r2SCAN meta-GGA run on (10-11)-oriented Cu2Hf surface (P6/mmm), 11.2 Å thick film finished: DOS within ~0.2 eV of EF = 0.633 states/eV per atom
r2SCAN meta-GGA run on (001)-oriented W6Ta5Hf surface (Immm), 20.5 Å thick film finished: DOS within ~0.2 eV of EF = 0.904 states/eV per atom
r2SCAN meta-GGA run on MnB (Cmcm), (100) surface, 7.3 Å film finished: DOS within ~0.2 eV of EF = 0.476 states/eV per atom, spin polarisation in the vicinity of the Fermi level = -29.07 %, maximum local spin moment = 3.479 μB
HSE06 hybrid DFT run on Pd2Ag5 (C2/c), (001) surface, 7.3 Å film (remark: doubtful) finished: DOS within ~0.2 eV of EF = 0.217 states/eV per atom